compound; case; functional; remark; log10 of the uptake rate on Cu(111) over that on SiOCH (250 °C)
bare Cu(111) versus methylated amorphous SiO2 (a model of SiOCH), with 2.8 Si-CH3 and 1.4 OH per nm²; "initial uptake of Si2Cl6 after the inhibitor butanethiol (100 Pa; a full layer wherever it stays), precursor at 10 Pa"; transition-state theory on r2SCAN+rVV10 (no better than guessing on published processes); "this method missed its lab check on sticking probabilities; first steps on ideal surfaces, not a film's selectivity; one patch of a glass that a learned potential made; the slab may have a lower form; this approach missed its lab check on selectivity"; -17.3